First-principles data

Compound & Case & Theory & IAO charge on Sb [e] & IAO charge of oxalate [e] & IAO group charge averaged over the hydroxide ligands [e] & Maximum hydrogen IAO charge [e] \\
\hline
aqueous [Sb(C2O4)(OH)4]⁻ & octahedral, singlet, ligand bound by 2 carboxyl O; ligand, in any protonation state: oxalate & ωB97M-V/SMD//B3LYP-D4 with no outer waters & 2.42 & -1.36 & -0.51 & 0.408 \\